formula  space group  functional  result
As₂Ir₂O₇  Fd3̄m  MS1  volume 11.1 Å³ per atom
Ta₇Mo  P4/mmm  optPBE-vdW  density of states within about 0.2 eV of the Fermi level 1.275 states/eV per atom
Ba₂SiS₄  Ama2  LDA  mean electron mass 0.98 electron masses
Y4CuAuZn2  Pmm2  r²SCAN+rVV10  density of states within about 0.2 eV of the Fermi level 0.633 states/eV per atom